Compound  System  Method  Remark  Result
polar o-phase (Pca21) Hf0.5Zr0.5O2 (111) film with 6 layers of metal ions and vacuum on both sides  polar axis c, Hf and Zr in alternate planes, with 1 × (OH⁻ added on the positive face and H⁺ added on the negative face), doped with 2 Y for Hf and 1 O vacancy per 45 Å² cell, dopants in the middle layers  r2SCAN+rVV10  not checked against measurements; the doped film is only metastable  mean change on doping in the bond vectors of cation layer 1, counted from the polarization's positive face 0.03 Å; mean change on doping in the bond vectors of cation layer 2, counted from the polarization's positive face 0.14 Å; mean change on doping in the bond vectors of cation layer 3, counted from the polarization's positive face 0.61 Å; mean change on doping in the bond vectors of cation layer 4, counted from the polarization's positive face 0.33 Å; mean change on doping in the bond vectors of cation layer 5, counted from the polarization's positive face 0.06 Å; mean change on doping in the bond vectors of cation layer 6, counted from the polarization's positive face 0.02 Å
a free-standing (101) film of 6 cation layers cut from tetragonal (P42/nmc) ZrO2  indexed on a 3.6 × 3.6 × 5.2 Å cell, bare, doped with 2 Sc for Zr and 1 O vacancy per 45 Å² cell, dopants in the middle layers  r2SCAN+rVV10  not checked against measurements; the doped film is only metastable  average bond-vector change from doping in the 1-from-surface cation layer, both-face mean 0.21 Å; average bond-vector change from doping in the 2-from-surface cation layer, both-face mean 0.28 Å; average bond-vector change from doping in the 3-from-surface cation layer, both-face mean 0.22 Å
M-phase (P21/c) HfO2 (-111) film with 6 layers of metal ions and vacuum on both sides  with 2 H2O taken up on each face, doped with 2 N for O and 1 O vacancy per 44 Å² cell, dopants in the second cation layer  r2SCAN+rVV10  not checked against measurements  mean change on doping in the bond vectors of cation layer 1, counted from the face near the dopants 0.15 Å; mean change on doping in the bond vectors of cation layer 2, counted from the face near the dopants 0.43 Å; mean change on doping in the bond vectors of cation layer 3, counted from the face near the dopants 0.03 Å; mean change on doping in the bond vectors of cation layer 4, counted from the face near the dopants 0.01 Å; mean change on doping in the bond vectors of cation layer 5, counted from the face near the dopants 0.00 Å; mean change on doping in the bond vectors of cation layer 6, counted from the face near the dopants 0.00 Å
M-phase (P21/c) HfO2 (-111) film with 6 layers of metal ions and vacuum on both sides  adsorbate-free, 2 Gd substituted for Hf and 1 O removed per 44 Å² cell, Gd at the film center  r2SCAN+rVV10  not checked against measurements  average bond-vector change from doping in the 1-from-surface cation layer, both-face mean 0.08 Å; average bond-vector change from doping in the 2-from-surface cation layer, both-face mean 0.13 Å; average bond-vector change from doping in the 3-from-surface cation layer, both-face mean 0.28 Å
free-standing (101) slab of tetragonal (P42/nmc) Hf0.5Zr0.5O2 with 6 cation layers  hkl for a, b, c = 3.6, 3.6, 5.2 Å, Hf and Zr on alternating planes, no adsorbates, 1 Mg_Hf and 1 V_O in each 45 Å² surface cell, dopants in cation layer 1  r2SCAN+rVV10  not checked against measurements; the doped film is only metastable  mean change on doping in the bond vectors of cation layer 1, counted from the face near the dopants 0.52 Å; mean change on doping in the bond vectors of cation layer 2, counted from the face near the dopants 0.22 Å; mean change on doping in the bond vectors of cation layer 3, counted from the face near the dopants 0.05 Å; mean change on doping in the bond vectors of cation layer 4, counted from the face near the dopants 0.01 Å; mean change on doping in the bond vectors of cation layer 5, counted from the face near the dopants 0.01 Å; mean change on doping in the bond vectors of cation layer 6, counted from the face near the dopants 0.02 Å
a free-standing (001) film of 6 cation layers cut from antipolar orthorhombic (Pbca) ZrO2  indexed on a 10.1 × 5.3 × 5.1 Å cell, bare, doped with 1 La for Zr and 1 interstitial H per 53 Å² cell, dopants in the second cation layer  r2SCAN+rVV10  not checked against measurements  mean change on doping in the bond vectors of cation layer 1, counted from the face near the dopants 0.65 Å; mean change on doping in the bond vectors of cation layer 2, counted from the face near the dopants 0.49 Å; mean change on doping in the bond vectors of cation layer 3, counted from the face near the dopants 0.10 Å; mean change on doping in the bond vectors of cation layer 4, counted from the face near the dopants 0.04 Å; mean change on doping in the bond vectors of cation layer 5, counted from the face near the dopants 0.02 Å; mean change on doping in the bond vectors of cation layer 6, counted from the face near the dopants 0.01 Å
β-Ga2O3(100) slab in vacuum (6 cation layers, bulk space group C2/m)  indexed with a 12.2 × 3.0 × 5.8 Å unit cell, 2×1 lateral cell, unpassivated faces, 2 Zn at Ga sites plus 1 vacant O site per 35 Å² cell, dopants in the outermost cation layer  r2SCAN+rVV10  not checked against measurements  mean change on doping in the bond vectors of cation layer 1, counted from the face near the dopants 0.64 Å; mean change on doping in the bond vectors of cation layer 2, counted from the face near the dopants 0.06 Å; mean change on doping in the bond vectors of cation layer 3, counted from the face near the dopants 0.01 Å; mean change on doping in the bond vectors of cation layer 4, counted from the face near the dopants 0.00 Å; mean change on doping in the bond vectors of cation layer 5, counted from the face near the dopants 0.00 Å; mean change on doping in the bond vectors of cation layer 6, counted from the face near the dopants 0.00 Å
free-standing (101) slab of tetragonal (P42/nmc) HfO2 with 6 cation layers  hkl for a 3.6 × 3.6 × 5.2 Å cell, adsorbate-free, 2 Hf → Al substitution + 1 O vacancy per 45 Å² cell, Al in cation layer 1 from the surface  r2SCAN+rVV10  not checked against measurements; the doped film is only metastable  mean change on doping in the bond vectors of cation layer 1, counted from the face near the dopants 0.79 Å; mean change on doping in the bond vectors of cation layer 2, counted from the face near the dopants 0.29 Å; mean change on doping in the bond vectors of cation layer 3, counted from the face near the dopants 0.11 Å; mean change on doping in the bond vectors of cation layer 4, counted from the face near the dopants 0.04 Å; mean change on doping in the bond vectors of cation layer 5, counted from the face near the dopants 0.02 Å; mean change on doping in the bond vectors of cation layer 6, counted from the face near the dopants 0.01 Å
polar o-phase (Pca21) HfO2 (100) film with 6 layers of metal ions and vacuum on both sides  Nd-doped in the second cation plane, 2 Hf replaced and 1 O removed per 1×2 cell of 51 Å², no adsorbates, polar axis c  r2SCAN+rVV10  not checked against measurements; the doped film is only metastable  mean change on doping in the bond vectors of cation layer 1, counted from the face near the dopants 0.56 Å; mean change on doping in the bond vectors of cation layer 2, counted from the face near the dopants 0.47 Å; mean change on doping in the bond vectors of cation layer 3, counted from the face near the dopants 0.12 Å; mean change on doping in the bond vectors of cation layer 4, counted from the face near the dopants 0.03 Å; mean change on doping in the bond vectors of cation layer 5, counted from the face near the dopants 0.01 Å; mean change on doping in the bond vectors of cation layer 6, counted from the face near the dopants 0.01 Å
a free-standing (-111) film of 6 cation layers cut from monoclinic (P21/c) Hf0.5Zr0.5O2  Hf and Zr in alternate planes, bare, doped with 2 N for O and 1 O vacancy per 44 Å² cell, dopants in the second cation layer  r2SCAN+rVV10  not checked against measurements; includes a move of the O vacancy to the surface  mean change on doping in the bond vectors of cation layer 1, counted from the face near the dopants 0.82 Å; mean change on doping in the bond vectors of cation layer 2, counted from the face near the dopants 0.35 Å; mean change on doping in the bond vectors of cation layer 3, counted from the face near the dopants 0.14 Å; mean change on doping in the bond vectors of cation layer 4, counted from the face near the dopants 0.07 Å; mean change on doping in the bond vectors of cation layer 5, counted from the face near the dopants 0.04 Å; mean change on doping in the bond vectors of cation layer 6, counted from the face near the dopants 0.03 Å
substrate-free HfO2 film 6 cation layers thick, cut parallel to the (001) plane of the antipolar Pbca crystal  indices referred to a 10.0 × 5.2 × 5.0 Å cell, clean surfaces, 2 Y substituting for Hf and 1 O vacancy per 52 Å² surface cell, dopants in the second cation layer from the surface  r2SCAN+rVV10  not checked against measurements; includes a lasting rearrangement of the host; includes a move of the O vacancy to the surface  mean change on doping in the bond vectors of cation layer 1, counted from the face near the dopants 0.59 Å; mean change on doping in the bond vectors of cation layer 2, counted from the face near the dopants 0.45 Å; mean change on doping in the bond vectors of cation layer 3, counted from the face near the dopants 0.17 Å; mean change on doping in the bond vectors of cation layer 4, counted from the face near the dopants 0.04 Å; mean change on doping in the bond vectors of cation layer 5, counted from the face near the dopants 0.02 Å; mean change on doping in the bond vectors of cation layer 6, counted from the face near the dopants 0.01 Å
free-standing (0001) film of hexagonal La2O3, space group P-3m1, 6 cation layers thick  indexed on a 3.9 × 3.9 × 6.1 Å cell, 2×2 cell, bare, doped with 1 Hf for La and 1 N for O per 53 Å² cell, dopants in the second cation layer  r2SCAN+rVV10  not checked against measurements  mean change on doping in the bond vectors of cation layer 1, counted from the face near the dopants 0.46 Å; mean change on doping in the bond vectors of cation layer 2, counted from the face near the dopants 0.39 Å; mean change on doping in the bond vectors of cation layer 3, counted from the face near the dopants 0.13 Å; mean change on doping in the bond vectors of cation layer 4, counted from the face near the dopants 0.05 Å; mean change on doping in the bond vectors of cation layer 5, counted from the face near the dopants 0.03 Å; mean change on doping in the bond vectors of cation layer 6, counted from the face near the dopants 0.03 Å